Calculations on a Ga atom (bonded to 4 O; 2.47 Å from the defect) at interstitial H (charge +1; as a hydroxyl; nearest metals In at 2.5 Å, Ga at 2.5 Å, Zn at 2.5 Å, In at 2.5 Å and In at 3.0 Å) in non-crystalline InGaZnO4 with r2SCAN (remark: not checked against measurements; a learned potential made the glass; without the cell's charged background, about 0.2 eV higher per unit of positive charge; with the core hole its sign may differ) yield a ΔEB(Ga 1s, initial state) with respect to the pristine-film Ga average of 0.31 eV and a Ga 1s BE shift (initial state only, same atom, defective minus pristine) of 0.25 eV.